Q: What does r2SCAN+rVV10 give for a 2D sheet of PbSnTe2 in No. 38 (2 layers)?
A: The hole mass (harmonic mean over directions) is 0.119 m_e.

Q: What does SevenNet-l3i5 (machine-learned potential) give for a neutral strontium monovacancy (VSr) (site 2 of 2) in O9Sr3Ta2Ti in No. 164 (30-atom cell, from the pure elements)?
A: The defect formation energy is 2.0 eV.

Q: What does DFT-HSE06 give for a tellurium dopant on a bromine site (TeBr) (2-fold site) in Br3CdIn in No. 62 (1 in 24)?
A: The substitution energy is 1.8 eV.

Task: estimate the DFT-PBEsol result for the (100) face of Pd5Pt in No. 12 (4.5 Å film).
Answer: work function 5.4 eV

Task: estimate the r2SCAN+D3(BJ) result for Li substituting for Si in 2H-SiC in P63mc (1 in 36).
Answer: net spin moment of the cell 3 μB and largest spin moment on one atom 0.368 μB

Q: What does DFT-PBEsol give for RhV7 in No. 139?
A: The energy of formation is -0.2 eV per atom.

Q: What does DFT (LDA) give for the (001) surface of Cu6Zn5Ge in P2/m (19.1 Å film)?
A: The calculated band gap is 0.0 eV.

Q: What does DFT-HSE06 give for IK2O6Y in No. 225?
A: The lattice constant a is 8.215 Å, the density is 4.673 g/cm³, the mean distance to the nearest neighbour is 2.114 Å and the shortest distance between two atoms is 1.869 Å.

Q: What does DFT-PBEsol give for a neutral Pb-on-Br antisite (next to 3 Pb) in a sheet of CaPb2Br6 (27-atom cell) (remark: doubtful)?
A: The ionization potential is 5.1 eV.

Q: What does DFT-r2SCAN give for a (100)-oriented slab of AsCuSe2 (about 8 Å thick (on the ordered crystal's own axes), with P for the outermost As)?
A: The calculated smallest direct gap is 0.695 eV.

Task: estimate the PET-MAD-S 1.6 (machine-learned potential) result for a neutral gallium-on-phosphorus antisite (GaP) (site 1 of 6) in AsGa7P6 in No. 160 (42-atom cell, from the pure elements).
Answer: defect formation energy 2.6 eV

Task: estimate the DFT-r2SCAN result for a neutral Zr vacancy (3-fold site) in Zr4ZnO2 in P21/m (28-atom cell).
Answer: density of states within about 0.4 eV of the Fermi level 0.450 states/eV per atom